According to the study of doping limits (r²SCAN+rVV10, against HSE06's band edges), CdZn4Te5 in I-4 has a p-type doping limit above the valence-band top of -0.53 eV, a n-type doping limit below the conduction-band bottom of 0.35 eV and a lower doping limit of -0.53 eV.

According to the study of doping limits (r²SCAN, against HSE06's band edges), Au2CuSbO4 in P1 has a p-type doping limit above the valence-band top of -0.07 eV.

According to the study of doping limits (r²SCAN, against HSE06's band edges), monoclinic W$_{2}$HfO$_{8}$ in P2/c, No. 13 has a p-type doping limit above the valence-band top of 2.30 eV.

At the the study of doping limits (r²SCAN+rVV10, against HSE06's band edges) level, tetragonal AlCuTe$_{2}$ in I$\bar{4}$2d, No. 122 shows a p-type doping limit above the valence-band top of -0.33 eV and a n-type doping limit below the conduction-band bottom of 1.44 eV.

At the the study of doping limits (r²SCAN+rVV10, against HSE06's band edges) level, kesterite SnBeCu$_{2}$S$_{4}$ shows a p-type doping limit above the valence-band top of 0.12 eV and a n-type doping limit below the conduction-band bottom of 0.757 eV.

At the the study of doping limits (r²SCAN+rVV10, against HSE06's band edges) level, monoclinic CsTeSe$_{3}$ in P2$_{1}$/c, No. 14 shows a p-type doping limit above the valence-band top of -0.62 eV.

At the the study of doping limits (r²SCAN, against HSE06's band edges) level, orthorhombic Be$_{2}$ZnTe$_{3}$ in Imm2, No. 44 shows a p-type doping limit above the valence-band top of -0.86 eV and a n-type doping limit below the conduction-band bottom of 0.84 eV.

At the the study of doping limits (r²SCAN+rVV10, against HSE06's band edges) level, AlBi2S4Cl in C2/m shows a p-type doping limit above the valence-band top of 0.55 eV.

At the the study of doping limits (r²SCAN, against HSE06's band edges) level, SmBi3O6 in R3 shows a p-type doping limit above the valence-band top of 0.67 eV.

According to the study of doping limits (r²SCAN+rVV10, against HSE06's band edges), orthorhombic SnZrSe$_{4}$ in Imm2, No. 44 has a p-type doping limit above the valence-band top of -0.40 eV.

According to the study of doping limits (r²SCAN, against HSE06's band edges), YInS3 in Pnma has a p-type doping limit above the valence-band top of 0.13 eV and a n-type doping limit below the conduction-band bottom of 0.27 eV.

At the the study of doping limits (r²SCAN, against HSE06's band edges) level, tetragonal GaMg$_{2}$CuSe$_{4}$ in I$\bar{4}$, No. 82 shows a p-type doping limit above the valence-band top of 0.56 eV, a n-type doping limit below the conduction-band bottom of 0.54 eV and a lower doping limit of 0.54 eV.